formula	symmetry	system	theory	total magnetic moment difference (cell with one vacancy minus perfect cell) [μ_B]
Zn2MgSe3	Cc, monoclinic	neutral Se monovacancy (V_Se)	r2SCAN+rVV10	0.00
AlV3C2	P6_3/mmc, hexagonal	neutral Al monovacancy (v_Al)	DFT-r2SCAN	0.00
V3ZnO7	Pnma, orthorhombic	neutral vanadium monovacancy (v_V)	r2SCAN+U	-5
rock-salt lanthanum monoselenide	Fm-3m, cubic	neutral La monovacancy (V_La)	DFT-r2SCAN	0.00